First-principles data

scalar-relativistic PBE0 gives the Ar–Tl pair (neutral atoms, isolated) (lowest state found, impact parameter b = 0, vs. Ecm) (remark: not checked against measurements; lacks spin-orbit coupling, which matters here) a distance of closest approach (at 1 eV) of 2.445 Å, a distance of closest approach (at 3 eV) of 2.130 Å, a distance of closest approach (at 10 eV) of 1.777 Å, a distance of closest approach (at 30 eV) of 1.464 Å and a distance of closest approach (at 100 eV) of 1.137 Å.